DD-PBE0 on HSE06 geometries run on wurtzite aluminium nitride, Sc-Li pair (Sc_Al–Li_Al), charge +1, spin 3/2, about Cs symmetry, nucleus: Al with 4 N at 1.87 to 1.89 Å, 3.81 Å from the atom with the most spin, mean of 2 alike finished: ²⁷Al CQ = 3.75 MHz, spin density integrated over the atom's Voronoi cell = -0.003 electrons